Simulation summary

crystal, space group, system, experimental value, functional, bulk modulus [GPa]
rhombohedral TaTiC2, R-3m, -, -, r²SCAN, 298
CsNaF2, Cmcm, -, -, r²SCAN, 29
orthorhombic GaPt2Dy, Pnma, -, -, PBE, 129
orthorhombic PtGeS, Pca21, -, -, r2SCAN+rVV10, 154
tetragonal SnAu2La2, P4/mbm, -, -, r²SCAN, 74
Sc2TiMnC4, Immm, -, -, PBE, 183
cubic AuHo, Pm-3m, -, -, PBE, 90
SrGdAu2Sb2, P63/mmc, -, -, r2SCAN+rVV10, 68
tetragonal PdErB4, I4/mmm, -, -, r²SCAN, 195
orthorhombic CuNaTe, Pnma, -, -, r2SCAN+rVV10, 48
orthorhombic Ru3O5F, Cmmm, -, -, PBE, 228
orthorhombic V5As3, Pnma, treated as non-magnetic, -, r2SCAN+rVV10, 170
orthorhombic Fe2SmSiC, Cmcm, -, -, PBE, 157
NiCoO2, R-3m, -, -, PBE, 201
monoclinic Tl4NaO2I, C2/c, -, -, r2SCAN+rVV10, 20
rock-salt thallium(I) bromide, Fm-3m, -, TlBr (Pm-3m): bulk modulus = 22.4 GPa, r2SCAN+rVV10, 22